First-principles data

| Compound | Symmetry | Case | Functional | ²⁷Al CQ [MHz] | Asymmetry parameter of the electric-field-gradient (EFG) tensor | Atomic spin population (Voronoi partitioning) [electrons] | s-projected spin magnetization within the atom's PAW sphere [electrons] | Atomic p spin population ρp (PAW sphere) [electrons] | Nd↑ − Nd↓ in the atom's PAW sphere [electrons] |
|---|---|---|---|---|---|---|---|---|---|
| α-alumina | R-3c, no. 167 | (C_O + Cu_i) complex, charge 0, spin 1/2, about C1 symmetry, nucleus: Al with 5 O at 1.84 to 2.12 Å, 1 C at 1.93 Å and 1 Cu at 2.21 Å, 2.21 Å from the atom with the most spin | DFT-HSE06 | -16.9 | 0.10 | 0.010 | 0.002 | 0.003 | 0.003 |